DFT results

Formula & System & Functional & Bader charge of Sn (ground state) [e] \\
\hline
germanium & P$_{\mathrm{Ge}}$–Sn$_{\mathrm{Ge}}$ pair, at the measured lattice, charge +1, atom: Sn with 1 P at 2.56 Å and 3 Ge at 2.59 to 2.60 Å, part of the defect & r²SCAN & 0.47 \\